NaCdSb in P6₃/mmc | HSEsol | theoretical band gap 0.74 eV
Cr3O4 in Immm | r²SCAN+U | largest atomic moment 2.69 μB | magnetisation 0.00 T | size of the spin polarisation at Fermi level 0.0 % | lead of parallel spins over the best other order -40.6 meV per magnetic atom
LiWSe₂ in P1̄ | DFT (r2SCAN) | bulk modulus 75 GPa
Li4IrO4 in Pmmm | DFT (r2SCAN) | largest atomic moment 0.88 μB | magnetisation 0.00 T | lead of parallel spins over the best other order -125 meV per magnetic atom
K₃NiO₂ in I4/mmm | DFT (r2SCAN) | density 2.73 g/cm³ | energy above competing phases 15 meV/atom | cohesive energy 3.30 eV/atom
RbLiMgO₂ in C2/m | DFT (r2SCAN) | electronic permittivity by r2SCAN 2.91
Sm₅CuBi₃ in Pnma | DFT (r2SCAN) | density 8.97 g/cm³ | energy above competing phases 48 meV/atom | states at Fermi level 0.67 per eV per atom
Li₂VS₂ in P3̄m1 | DFT (r2SCAN) | magnetic moment 0.00 μB/atom
LiSrCl₃ in P6₃/m | hybrid DFT (HSE06) | theoretical least direct gap 6.99 eV
Na₂Cr₂CP₂ in I4/mmm | r²SCAN+rVV10 | density 3.38 g/cm³ | cohesive energy 3.80 eV/atom | states at Fermi level 0.501 per eV per atom
K13Fe4O17 in I4 | r²SCAN+U | density 2.76 g/cm³ | energy above competing phases 36 meV/atom
BaCo₂O₄ in P2₁/m | hybrid DFT (HSE06) | volume 12.2 Å³/atom